Computed values

1. amorphous InGaZnO4 cooled from the melt at 270 K/ps, H atom (neighbours Ga at 1.61 Å (which has 3 O), Zn at 2.02 Å (3 O); nearest O at 2.62 and 2.65 Å) at an O vacancy holding two H (charge 0; as two H on metals; the missing O was bonded to 2 Ga and 1 Zn; nearest metals Zn at 1.8 Å, Ga at 2.0 Å, Ga at 2.2 Å, In at 3.6 Å and Zn at 3.7 Å): HSE06 on r2SCAN geometries (remark: such values missed their lab check, which had only other elements; a learned potential made the glass; includes a lasting rearrangement of the glass) nuclear quadrupole coupling constant C_Q of ²H 0.075 MHz, EFG asymmetry parameter η 0.08